Simulation summary

r²SCAN gives Zn in solid solution in Ta₂C [P3̄m1, no. 164] (rich limits set by the pure elements or spontaneous vacancies, ignoring other compounds) (remark: not checked against measurements) a Ta-rich equilibrium activation enthalpy of interstitial diffusion, with its most stable site as the zero of energy of 5.48 eV and a C-rich equilibrium activation enthalpy of interstitial diffusion, with its most stable site as the zero of energy of 6.57 eV.
PW6B95-D3(BJ)//ωB97X-D3(BJ) gives the product complex of the gas-phase protolysis MnCp2 + HI → MnCpI + CpH (sextet) (remark: not checked against measurements; a ground state's spin is unsure) a relative enthalpy at 298 K (vs. separated reactants) of -97.7 kJ mol⁻¹.
RPBE//r2SCAN+rVV10 gives the etch step (*O)SiF3 + HF(g) + NH3(g) → *OH + NH3(g) + SiF4(g) (HF breaking the last Si-O back bond, with NH3 as the proton's relay; once the site has reacted with 2 HF) on a-SiO₂ with 4.1 OH/nm² (at a site where one Si atom starts bonded to F at 1.57, F at 1.57, F at 1.57, O at 1.59 Å, 1.45 nm² cell) (remark: r2SCAN+rVV10 missed its lab check on barriers; a higher saddle may lie on the way; a lower path may exist; a structure isn't fully relaxed; one patch of a glass that a learned potential made; one site of one small amorphous model; the saddle covers only a later part of the step; the saddle may be that of another motion; the surface is metastable, as it has a lower form) a TS energy relative to separated reactants of -0.36 eV.
LAK on r2SCAN geometries predicts that an O atom (bonded to 3 Ga; 3.40 Å from the defect) at an O vacancy (charge 0; the missing O was bonded to 3 Ga; nearest metals Ga at 1.4 Å, Ga at 1.7 Å, Ga at 2.1 Å, Ga at 3.1 Å and Ga at 3.6 Å) in a-In-Ga-O (cation ratio In:Ga = 1:5) (remark: such values missed their lab check; a learned potential made the glass) has a C_Q(¹⁷O) of 5.34 MHz.
rev-vdW-DF2 predicts that the elementary step NH₃(ads) + I(ads) → NH₂(ads) + HI(ads) on the Al-terminated (100) surface of NiAl (remark: this method missed its lab check; no saddle, and the path may rise further) has a peak energy of the proposed reaction pathway with respect to the separately adsorbed reactants of 2.01 eV.
r²SCAN predicts that an In atom (bonded to 5 O; to 6 O without the defect; 2.41 Å from the defect) at an O vacancy (charge +2; the missing O was bonded to 4 In; nearest metals In at 2.2 Å, In at 2.2 Å, In at 2.4 Å, In at 2.4 Å and In at 3.0 Å) in a-In-Zn-O (cation ratio In:Zn = 5:1) (remark: such values missed their lab check, which had only other elements; a learned potential made the glass) has a ¹¹⁵In C_Q of 216 MHz and an asymmetry parameter of the nuclear quadrupole interaction of 0.34.
r²SCAN predicts that the point defect Iᵢ in AlTiN₂ [I4₁/amd, no. 141] (most stable site, I takes a site of N and pushes that atom out, I next to 3 Al and 3 Ti and 11 N, host N displaced off the lattice sites) has an I vibrational energy ħω (lowest of three modes, frozen host lattice) of 27 meV, a second-lowest of the three local vibrational mode energies of I (host atoms fixed) of 29 meV and a highest of the three localised-mode energies of iodine (frozen host) of 33 meV.
DD-r2SCAN gives the point defect Ir_{Ti} in rutile (TiO₂) (net spin 3 μB at charge +2 and 2 μB at charge +1) (remark: depends on the cell's size; such values missed their lab check) a vertical photoluminescence energy for electron capture at charge +2 of 1.53 eV and an E_abs for electron photoemission to the conduction band from q = +1 (vertical) of 3.18 eV.